{"compound": "AcSi₇P₁₀", "space_group": "P1", "method": "r2SCAN", "formation energy from the elements [eV atom⁻¹]": -0.4}
{"compound": "CaCo₂GeP", "space_group": "I4mm", "method": "r2SCAN", "formation energy from the elements [eV atom⁻¹]": -0.6}
{"compound": "kukharenkoite-(La) (Ba₂La(CO₃)₃F)", "method": "r2SCAN", "electron mass parallel to the b-axis [m₀]": 49}
{"compound": "Ce₃Pt₄", "space_group": "R3̄", "method": "r2SCAN", "magnetization [T]": 0.22, "spin polarization ratio at the Fermi level [%]": 62}
{"compound": "La2CuAg", "space_group": "P4/mmm", "method": "r2SCAN", "elastic shear modulus [GPa]": 16.7, "Young modulus [GPa]": 45.3, "Poisson's ratio": 0.36, "volumetric mass density [g/cm^3]": 7.20, "hydrostatic bulk modulus [GPa]": 51.9, "universal anisotropy index (5G_V/G_R + K_V/K_R − 6)": 0.45}
{"compound": "MnFe₂NiN", "space_group": "P4/mmm", "method": "r2SCAN", "Mn 3d PDOS at E_F (states/eV/Mn atom)": 0.32, "Fe 3d PDOS at E_F (states/eV/Fe atom)": 0.88, "Ni 3d PDOS at E_F (states/eV/Ni atom)": 0.55, "N 2p PDOS at E_F (states/eV/N atom)": 0.12}
{"compound": "Ca₂Ni₃IrGa₄", "space_group": "P4̄m2", "method": "r2SCAN", "R(450 nm) [%]": 55, "R(550 nm) [%]": 64, "R(633 nm) [%]": 67, "R(650 nm) [%]": 68}
{"compound": "C₁₀H₁₀N₆", "space_group": "P1̄", "method": "r2SCAN+rVV10", "effective mass of electrons [m₀]": 7.80}
{"compound": "Sc₃Ru", "space_group": "Immm", "method": "r2SCAN", "calculated band gap E_g [eV]": 0.0}
{"compound": "AgAu₆Zn₆", "space_group": "P6/mmm", "method": "r2SCAN", "formation energy from the elements [eV atom⁻¹]": -0.2}
{"compound": "Ba₃Ge₄", "space_group": "Cmmm", "method": "r2SCAN", "average net Bader charge per Ba atom [e]": 1.21, "average net Bader charge per Ge atom [e]": -0.91}
{"compound": "CoAu3Al6", "space_group": "P3m1", "method": "r2SCAN", "D(E_F) with spin-orbit interaction [per eV per atom]": 0.18}